Simulation summary

In6As5Sb (P-1), germanium atom occupying an arsenic lattice site (Ge_As) (site 2 of 3), 1 of 10 replaced by MGGAC => DOS within ~0.4 eV of EF 0.450 states/eV per atom
intermetallic V2TiGa2 (P4/mbm) by HSE => DOS within ~0.4 eV of EF 0.579 states/eV per atom